At the LAK on r2SCAN geometries level, an O atom (bonded to 1 In, 1 Ga and 2 Zn; to 2 In and 2 Zn without the defect; 2.44 Å from the defect) at an O vacancy holding two H (charge +2; as one H on metal and a hydroxyl; the missing O was bonded to 2 Ga and 1 Zn; nearest metals Ga at 1.9 Å, Ga at 1.9 Å, Zn at 2.6 Å, In at 3.6 Å and Ga at 3.8 Å) in amorphous InGaZnO4 of low density (5.24 g/cm³) (remark: such values missed their lab check; a learned potential made the glass) shows a nuclear quadrupole coupling constant C_Q of ¹⁷O of 2.48 MHz.

According to LAK on r2SCAN geometries, an O atom (bonded to 1 In and 3 Zn; to 1 In and 4 Zn without the defect; 2.43 Å from the defect) at an O vacancy (charge 0; the missing O was bonded to 2 In and 2 Zn; nearest metals Zn at 1.5 Å, In at 1.9 Å, In at 2.4 Å, Zn at 2.6 Å and Zn at 3.0 Å) in amorphous ternary oxide containing indium and zinc in a mole ratio of 1 to 3 (remark: such values missed their lab check; a learned potential made the glass; it may ionize in a larger cell; includes a lasting rearrangement of the glass) has a nuclear quadrupole coupling constant C_Q of ¹⁷O of 1.82 MHz.

At the LAK on r2SCAN geometries level, an O atom (bonded to 1 In, 1 Ga and 1 Zn at 1.84 to 2.21 Å) in In-Ga-Zn oxide (amorphous, 3:1:1 metal atomic ratio) (undefected host, quenched structure no. 3) (remark: such values missed their lab check; a learned potential made the glass) shows a nuclear quadrupole coupling constant C_Q of ¹⁷O of 4.19 MHz.

At the HSE06 on r2SCAN geometries level, an O atom (bonded to 3 In and 1 Zn; 2.73 Å from the defect) at interstitial H (charge -1; as a hydroxyl; nearest metals In at 2.5 Å, Zn at 2.5 Å, In at 2.6 Å, In at 2.6 Å and Zn at 2.7 Å) in In-Ga-Zn oxide (amorphous, 2:1:1 metal atomic ratio) (remark: such values missed their lab check; a learned potential made the glass; metals trap two of the electrons, and in HSE06 such forms are almost never as stable as charge +1) shows a nuclear quadrupole coupling constant C_Q of ¹⁷O of 2.55 MHz.